Simulation summary

Formula & Case & Theory & Remark & Ionisation energy [eV] \\
\hline
MoSSe & 2D sheet, +1% biaxial strain in its plane & HSE06 & doubtful & 6.41 \\
SnGeSSe & sheet & PBE & doubtful & 4.66 \\
Sb2S3 & sheet, +1.2% uniaxial strain along a shortest lattice vector & PBEsol & - & 5.82 \\
WTe2 & sheet & PBEsol & - & 4.76 \\
TiSeTe & sheet, on the lattice of ZrSeTe & optB88-vdW & doubtful & 4.61 \\
Mo2SSe3 & sheet & r2SCAN & doubtful & 5.47 \\
GeBi₂Te₄ & 2D sheet & PBE & doubtful & 4.64 \\
WMoS3Se & sheet & r2SCAN & doubtful & 5.64 \\
CdMgCl₄ & 2D sheet & HSE06 & - & 8.92 \\
Ga2SeS & sheet & WC & - & 6.01 \\
CoCrCl₆ & 2D sheet, +1% uniaxial strain along a shortest lattice vector & LDA & - & 6.37 \\
SnSe₂ & 2D sheet, on the lattice of SnS2 & PBE & - & 5.57 \\
WMoSe₄ & 2D sheet, +2% biaxial strain in its plane & HSE06 & - & 5.73 \\
Sn2Ge2SeTe3 & sheet, -0.8% biaxial strain in its plane & LDA & doubtful & 4.06 \\
GeBiSbTe4 & sheet, +2% uniaxial strain in its plane, at right angles to a shortest lattice vector & LDA & doubtful & 5.56 \\
WMoS₄ & 2D sheet, +4% biaxial strain in its plane & HSE06 & - & 6.04 \\
CdI₂ & 2D sheet, +2.25% biaxial strain in its plane & PBE & - & 6.54 \\
CaZnCl₄ & 2D sheet & rSCAN & - & 8.36 \\
WO₂ & 2D sheet & PBE0@PBE & - & 7.01 \\
Bi₂SbAsSe₃Te₃ & 2D sheet & PBE & doubtful & 5.42 \\
ZrSSe & 2D sheet & r2SCAN & doubtful & 6.21 \\
W2Se3Te & sheet, +3% uniaxial strain in its plane, at right angles to a shortest lattice vector & r2SCAN & doubtful & 5.41 \\
Al₆Te₃SeS₂ & 2D sheet & PBE & doubtful & 5.43 \\
SnZnTe₂ & 2D sheet & PBE0@PBE & doubtful & 6.50 \\